Calculated properties

V_O–S pair near the Al2O3/In0.5Ga0.5As(001) heterointerface, cation-terminated substrate, 0.1 Å from interface 1 into the In0.5Ga0.5As, whose upper (001) face is cation-terminated and abuts Al2O3 by DFT-HSE06 (remark: one site in one model; includes a wider rearrangement of the stack; not checked against measurements) → passivation reaction energy (negative if exothermic) exchanging atoms with orthorhombic S8 (Fermi level at mid-gap of In0.5Ga0.5As) -0.60 eV, passivation reaction energy (negative if exothermic) from H2S, releasing H2 (Fermi level at mid-gap of In0.5Ga0.5As) -0.18 eV
monoclinic HfO2 in P21/c, Ca_Hf–Li_i pair, charge 0, spin 1/2, about C1 symmetry, nucleus: Hf with 7 O at 2.05 to 2.20 Å, 3.52 Å from the atom with the most spin by DFT-HSE06 (remark: this charge is never the stable one) → site spin magnetisation (Voronoi-cell integration) -0.004 electrons, d-orbital spin population in the atom's PAW sphere -0.004 electrons
initially adsorbate-free Ru(0001) slab with O added at an areal density of 1.3 nm⁻², recoil ejection of Ru from the surface, 0 K, 0.76 nm² cell, Ru kicked outward along the normal, 9 Ru-Ru and 1 Ru-O bonds to the surface, 1.09 Å below the topmost atom by PBEsol on r2SCAN geometries (remark: the same calculation in r2SCAN missed its lab check on differences between elements' cohesive energies) → unrelaxed removal energy of neutral Ru (all atoms fixed) 10.05 eV
amorphous Ga-Zn oxide (Ga:Zn = 1:2), O atom (bonded to 1 Ga and 3 Zn; 2.73 Å from the defect) at interstitial H (charge +1; as a hydroxyl; nearest metals Ga at 2.4 Å, Zn at 2.5 Å, Zn at 2.6 Å, Zn at 2.8 Å and Ga at 2.9 Å) by LAK on r2SCAN geometries (remark: such values missed their lab check; a learned potential made the glass; includes a lasting rearrangement of the glass) → C_Q (e²qQ/h) of ¹⁷O -3.13 MHz
reaction CoCp2* → Co(cyclo[CCHCHCHCH])(Cp)* + H* on Co/Si-terminated CoSi(100) precovered with 10.2 H per nm², slab area 1.56 × 10⁻¹⁴ cm² per cell by rev-vdW-DF2 → breaking C-H bond distance at the TS 1.56 angstrom, abs(ν_imag) at the TS, rigid slab 674 cm-1, transition-state net Bader charge of the adsorbate 0.30 e, E_ZPE(TS) − E_ZPE(IS) -0.12 eV
the aqueous conversion of [Fe(CN)2(H2O)4]⁺ (octahedral, doublet, ligand bound by 2 C) to [Fe(CN)2(H2O)4]⁺ (octahedral, sextet, ligand bound by 2 C), ligand, in any protonation state: cyanide by ωB97M-V/SMD//B3LYP-D4 with 12 explicit outer waters and a learned potential's vibrations (remark: not checked against measurements; unsure by about 10 kJ/mol) → ΔG⦵ at 25 °C 5.0 kJ mol⁻¹
monoclinic Ga2O3, Ca_Ga–Vac_O pair, mean bond lengths 1.91 Å to the 3 Ga neighbours of the O site and 2.00 Å to the 6 O neighbours of the Ga site, net magnetization 1 μB at charge 0 and 0 μB at charge -1, metastable configuration of charge -1 by HISS (remark: one charge is never the lowest (negative U); such values missed their lab check) → Eem for electron capture at q = 0 (vertical, if radiative) 0.07 eV, vertical photoionisation energy for electron release from charge state -1 2.97 eV
the reaction SiHF3* → SiHF2* + F* on Mo/Si-terminated tetragonal MoSi2(110) by RPBE//rev-vdW-DF2 (remark: not checked against measurements) → ΔrE for separately adsorbed species 0.54 eV
regular O atom near the interface of SiO2 on the polar faces of 4H-SiC, 2.5 Å into the amorphous SiO2 from interface 2, the C face, (000-1), of 4H-SiC against SiO2, total charge +1, reaction: H in a bond of the channel → H on the interface's O by HSE06 + transition-state theory with a kT/h prefactor (remark: one path at one site in one model; the bonds that change differ from those named; may include a change elsewhere in the stack; not checked against measurements) → order of magnitude, log10(k/s⁻¹), of the forward rate with zero-point vibrational energy correction at 125 °C -6.4, order of magnitude, log10(k/s⁻¹), of the forward rate with zero-point vibrational energy correction at 400 °C 1.7, decadic logarithm of the ZPVE-corrected rate constant of the reverse reaction in s⁻¹ at 125 °C -8.9, decadic logarithm of the ZPVE-corrected rate constant of the reverse reaction in s⁻¹ at 400 °C 0.2
ligand-exchange reaction AlHF2 + AlH3 → AlH2F + AlH2F in the gas phase by r2SCAN-D4//ωB97X-D3(BJ) (remark: not checked against measurements) → 298 K reaction enthalpy -2.5 kJ mol⁻¹
otherwise H-passivated Ge(001)-2×1 surface, reaction SiH3Cl(g) → SiH3* + Cl* (dissociative adsorption; SiH3 goes to the Ge atom and Cl to the Sn atom) at neighbouring atoms of two dimers in one row (bare Ge and bare Sn), slab model with a 2.56 nm² lateral cell by HSE06-D3(BJ)//r2SCAN+rVV10 (remark: not checked against measurements) → ΔE_ads before reaction (negative if bound) -0.59 eV, energy of the product relative to the separated reactants -1.83 eV
bare Ir(111), surface Ir atom (bonded to 9 Ir, and to W of the adsorbate; 0.3 Å above the adsorbate-free surface's top heavy atom) beside intact adsorbed WCl6, coverage 0.98 per nm² by r2SCAN+rVV10 (remark: at best metastable, as a reacted form is lower) → smallest bonded Ir–Ir distance 2.73 angstrom, longest Ir–Ir bond length 2.88 angstrom, distance from surface Ir to the bonded W atom of the adsorbate 2.33 angstrom